Computed values

Crystal & Space group & Functional & Remark & ΔH$_f$ [eV/atom] \\
\hline
monoclinic Sn$_3$TiSe$_8$ & P2/m & r2SCAN+D3(BJ) & - & -0.6 \\
monoclinic Al$_4$Au$_4$V$_3$Nb & C2/m & MACE-MPA-0 (machine-learned potential) & not the ground state & -0.3 \\
Ru2CoCu & R-3m & DFT (r2SCAN) & - & 0.2 \\
cubic Ag$_3$CuMg$_4$Sb$_4$ & P$\bar{4}$3m & hybrid DFT (HSE06) & doubtful: it includes the strain energy of another functional's geometry & -0.3 \\
hexagonal MgSnSe$_2$ & P6$_3$mc & rVV10 & - & -0.8 \\
cubic SnSr$_6$S$_8$ & Fm$\bar{3}$m & DFT (LDA) & doubtful: it includes the strain energy of another functional's geometry & -1.9 \\
BaPbCdO2Br2 & Cm & r2SCAN+rVV10 & - & -1.9 \\
cubic PdTi$_6$Sb & Pm$\bar{3}$ & MACE-MPA-0 (machine-learned potential) & - & -0.4 \\
tetragonal RhIr$_3$ & P4/mmm & RPA@r2SCAN & - & 0.0 \\
MgSiAs2 & Cm & BEEF-vdW & - & -0.2 \\
tetragonal ordered Ba$_3$Al$_{0.5}$Ga$_{0.5}$O$_5$ & I$\bar{4}$2m & DFT-PBEsol & - & -2.5 \\
Zr4B2SbS & P-6m2 & DFT-PBEsol & - & -1.0 \\